compound; case; method; remark; surface excess stress per side of the slab, parallel to the 5.04 Å cell axis (negative if compressive) [N/m]; excess in-plane normal force per unit width per face perpendicular to the 5.04 Å cell edge (positive in tension) [N/m]; magnitude of the excess shear force per unit length per face along the 5.04 Å cell edge [N/m]
freestanding Hf0.5Zr0.5O2 membrane with (001) faces and 12 cation layers, derived from the polar oIII polymorph (Pca2_1); bulk P ∥ c, alternating Hf/Zr planes, unpassivated, faces labeled by P as cut; r2SCAN+rVV10; "not checked against measurements; the film left that phase as it relaxed, and what it became depends on the search"; -2.15; 9.97; 4.99